First-principles data

PET-OMAD-S (machine-learned potential) predicts that the Ca-Pd-Cd compound Ca₅PdCd₄ (P4/mmm, no. 123) has a C44 of 26.06 GPa, a Poisson's ratio ν_H in the Hill approximation of 0.288, a polycrystalline longitudinal sound velocity of 3.659 km s⁻¹, a polycrystalline transverse sound velocity of 1.996 km s⁻¹ and an elastic-constant Debye temperature T_D of 225.4 K.
SevenNet-l3i5+D3(BJ) (machine-learned potential) gives AuAlTiSe4 (I-4) a C44 of 16.89 GPa, a Poisson's ratio ν_H in the Hill approximation of 0.356, a polycrystalline longitudinal sound velocity of 3.195 km s⁻¹, a polycrystalline transverse sound velocity of 1.511 km s⁻¹ and an elastic-constant Debye temperature T_D of 174.9 K.
MACE-MPA-0+D3(BJ) (machine-learned potential) gives the vanadium hafnium platinum sulfide VHf₂Pt₂S₁₀ (P-3m1, no. 164) a C44 of 15.77 GPa and a Poisson's ratio ν_H in the Hill approximation of 0.239.
PET-OMat-S (machine-learned potential) predicts that Cd6 S5 Se1 (P31m, no. 157) has a C44 of 14.94 GPa, a Poisson's ratio ν_H in the Hill approximation of 0.352, a polycrystalline longitudinal sound velocity of 3.950 km s⁻¹, a polycrystalline transverse sound velocity of 1.886 km s⁻¹ and an elastic-constant Debye temperature T_D of 211.1 K.